First-principles data

Q: What does r2SCAN meta-GGA give for CaNi2Rh3 (P6/mmm)?
A: The states at the Fermi level is 1.04 per eV per atom.

Task: estimate the r2SCAN meta-GGA result for CrFeB2 (Pmc21).
Answer: states at the Fermi level 0.42 per eV per atom